Formula & Space group & Functional & Result \\
\hline
ScAg4Sn & P6/mmm & r2SCAN meta-GGA & width of hyperbolic range 0.00 eV; mean interband ε2 from 800 to 2500 nm 41 \\
LiCu2AsS4 & I-42m & r2SCAN meta-GGA & mean electron effective mass 1.20 m_e \\